cubic Ne (space group Im-3m) by TASK -> electron band mass 0.81 m_0; vs experimental value: Ne (solid, Fm-3m): electron mass 0.5 m_e (from Wannier series of Xe impurity, impurity exciton spectra)